DFT results

Q: What does HSE06 on r2SCAN geometries give for an O atom (bonded to 1 In and 2 Ga; 3.90 Å from the defect) at interstitial H (charge -1; as H on metal; nearest metals Zn at 1.6 Å, Ga at 2.0 Å, Zn at 3.0 Å, Zn at 3.1 Å and In at 3.2 Å) in low-density a-InGaZnO4 (ρ = 5.53 g/cm³) (remark: such values missed their lab check; a learned potential made the glass; usually not the lowest form at this charge)?
A: The C_Q(¹⁷O) is 4.89 MHz.